Simulation summary

r2SCAN+rVV10 gives P21/c HfO2 with 6.25% of the cations replaced by Y and 6.25% by Nb (coherent with the (001) plane of the polar phase at -2% biaxial strain, in its own most stable orientation, one SQS supercell (Hf28Y2Nb2O64)) (remark: not checked against measurements) an average low-frequency dielectric constant at constant strain of 17.3, a static permittivity normal to the film at fixed strain, with its long axis along the film's normal and its twofold axis in the film's plane of 14.8, a mean optical dielectric constant of 4.70, a smallest eigenvalue of the static εr tensor at zero strain change of 14.4, an intermediate principal static dielectric constant (strain-clamped) of 18.4 and a highest principal static k value at fixed strain of 19.2.

PBEsol gives monoclinic (P21/c) ZrO2 with Ga on 6.25% of the cation sites and compensating vacancies on 1.56% of the O sites (clamped to the polar phase's (111) plane at +1% biaxial strain, in its own lowest orientation, one quasi-random Zr30Ga2O63 cell) (remark: not checked against measurements) an average low-frequency dielectric constant at constant strain of 22.9, a static permittivity normal to the film at fixed strain, with its long axis at about 55° to the film's normal, its twofold axis at about 55° to the film's normal and the normal within its obtuse angle of 23.9, a mean optical dielectric constant of 5.45, a smallest eigenvalue of the static εr tensor at zero strain change of 21.7, an intermediate principal static dielectric constant (strain-clamped) of 22.6 and a highest principal static k value at fixed strain of 24.5.

r2SCAN+rVV10 gives m-ZrO2 (space group P21/c) with uncompensated oxygen vacancies at 4.69% of oxygen sites (unstrained Zr32O61 supercell) (remark: not checked against measurements) an average low-frequency dielectric constant at constant strain of 20.2, a mean optical dielectric constant of 5.78, a smallest eigenvalue of the static εr tensor at zero strain change of 16.3, an intermediate principal static dielectric constant (strain-clamped) of 21.3 and a highest principal static k value at fixed strain of 23.0.

HSE06 predicts that vacancy-compensated Ca-doped ZrO2 (monoclinic, P21/c) with 6.25% Ca on cation sites and 3.12% vacancies on O sites (relaxed lattice parameters and positions (zero stress), one Zr30Ca2O62 SQS, no configurational averaging) has an average low-frequency dielectric constant at constant strain of 19.1, a smallest eigenvalue of the static εr tensor at zero strain change of 16.6, an intermediate principal static dielectric constant (strain-clamped) of 19.8 and a highest principal static k value at fixed strain of 21.0.

r2SCAN+rVV10 predicts that the P42/nmc tetragonal modification of HfO2 (in-plane lattice fixed to the polar phase's (001) plane at 0% biaxial strain, most stable orientation of this phase) (remark: this method missed its lab check; functionals disagree widely) has an average low-frequency dielectric constant at constant strain of 88.1, a static relative permittivity perpendicular to the film plane, strain held fixed, 4-fold axis lying in the plane of 127.6, a smallest eigenvalue of the static εr tensor at zero strain change of 16.6, an intermediate principal static dielectric constant (strain-clamped) of 120.1 and a highest principal static k value at fixed strain of 127.6.

PBEsol predicts that Pca2₁ HfO2 with 6.25% Mg on cation sites, compensated by vacancies on 3.12% of O sites ((001) film, in-plane biaxial strain +2%, a single quasi-random Hf30Mg2O62 configuration) (remark: not checked against measurements) has an average low-frequency dielectric constant at constant strain of 24.0, a static dielectric constant normal to the film at fixed strain of 24.6, a mean optical dielectric constant of 4.97, a static dielectric constant along the long a axis at fixed strain of 21.0, a static dielectric constant along b at fixed strain of 26.5 and a κ along the polar axis c (static, fixed strain) of 24.6.

LDA predicts that Pca2₁ Hf0.5Zr0.5O2 with 6.25% Ga on cation sites, compensated by vacancies on 1.56% of O sites ((001) film, in-plane biaxial strain +2%, a single quasi-random Hf15Zr15Ga2O63 configuration) (remark: not checked against measurements) has an average low-frequency dielectric constant at constant strain of 26.2, a static dielectric constant normal to the film at fixed strain of 28.3, a mean optical dielectric constant of 5.26, a static dielectric constant along the long a axis at fixed strain of 21.4, a static dielectric constant along b at fixed strain of 28.8 and a κ along the polar axis c (static, fixed strain) of 28.3.

r2SCAN+rVV10 gives La-doped ferroelectric orthorhombic ZrO2 (Pca2_1, 12.5% of cation sites) with charge-compensating vacancies on 3.12% of the O sites and the dopants successively filling adjacent cation planes perpendicular to the a axis (unstrained Zr28La4O62 supercell) (remark: a more distorted form of the stress-free polar phase is lower) an average low-frequency dielectric constant at constant strain of 30.9, a static dielectric constant along the long a axis at fixed strain of 24.0, a static dielectric constant along b at fixed strain of 32.4 and a κ along the polar axis c (static, fixed strain) of 36.4.